DFT results

| formula | symmetry | theory | result |
|---|---|---|---|
| Zr4CuGa3 | Pmm2 | r2SCAN | bulk modulus B0 123 GPa |
| Lu2ReB6 | Pbam | r2SCAN | Bader partial charge averaged over Lu sites 1.69 e; Bader partial charge averaged over Re sites 0.22 e; Bader partial charge averaged over B sites -0.60 e |
| La2YNi2B2N3 | I4/mmm, tetragonal | r2SCAN | B-site Vzz -1.44 ×10²¹ V/m²; boron electric field gradient (EFG) asymmetry parameter 0.00; abs(CQ) for B 1.41 MHz; frequency of the uppermost B NQR line 0.705 MHz |
| AuBi2Se | R-3m, rhombohedral | r²SCAN+rVV10 | reflectance at 450 nm 77 %; reflectance at 550 nm 77 %; reflectance at 633 nm 70 %; reflectance at 650 nm 68 % |
| Ac2AsH3 | C2/m, monoclinic | r²SCAN shifted to the HSE06 gap | index of refraction at 589 nm for light polarized 12° from the c-axis 3.40; refractive index along the b axis at 589 nm 3.52; RI at 589 nm (vibration direction 14° from a) 3.87 |
| Ti5Ge3C | P63/mcm, hexagonal | r2SCAN | real relative permittivity (n² − k²) at 633 nm 8.0; imaginary permittivity ε″ at 633 nm 22 |
| Sc12Co6Al | Im-3 | r2SCAN | Sc-site Vzz 1.93 ×10²¹ V/m²; scandium electric field gradient (EFG) asymmetry parameter 0.81; abs(CQ) for Sc 10.3 MHz; frequency of the uppermost Sc NQR line 2.05 MHz; Co-site Vzz 5.17 ×10²¹ V/m²; cobalt electric field gradient (EFG) asymmetry parameter 0.77 |
| K2MgBeP2 | Ibam | r²SCAN+rVV10 shifted to the HSE06 gap | n(0) 2.48; ion-clamped dielectric constant 6.13; real refractive index (589 nm) 2.70; long-wavelength birefringence 0.082; double refraction for 589 nm light 0.112; photon energy at which the direct absorption coefficient reaches 1 μm⁻¹ 2.80 eV |